PBEsol ΔSCF on r²SCAN+rVV10 geometries gives an N atom (in C7H12NZr; bonded to 2 C and Zr) of the adsorbed product of the step O-Zr(C5H5)(NMe2)2* → O-ZrH(C5H5)(NMe2)* + MeN=CH2 (earlier: ZrCp(NMe2)3 binds at O-H and loses NMe2 as HNMe2) on α-cristobalite SiO2(101) with 4.9 single silanols per nm² (coverage 0.61 per nm²) (remark: not checked against measurements; the product may have lower forms) a shift in N 1s binding energy from that of N bonded to 2 C and Zr in tris(dimethylamido)cyclopentadienylzirconium vapour of 0.69 eV.
PBEsol ΔSCF on r²SCAN geometries predicts that C on Si's site next to a vacancy of N in beta-Si3N4 (space group P63/m) (charge +3, on the N site with 3 Si at 1.73 Å, atom: N with 1 C at 1.40 Å and 2 Si at 1.82 to 1.84 Å, 1.4 Å from the defect) (remark: such values missed their lab check) has a N 1s core-level shift relative to the same site in the perfect crystal of 2.54 eV and a N 1s binding energy minus its site-averaged value in the defect-free lattice of 2.63 eV.